Calculated properties

compound; symmetry; system; functional; lattice contribution to the thermal conductivity parallel to a [W/m-K]; phonon thermal conductivity along b [W/m-K]; κ_lat (c axis) [W/m-K]
Mg2Ni3O8; C2/m, monoclinic; 600 K; r2SCAN+U; 7.8; 13; 13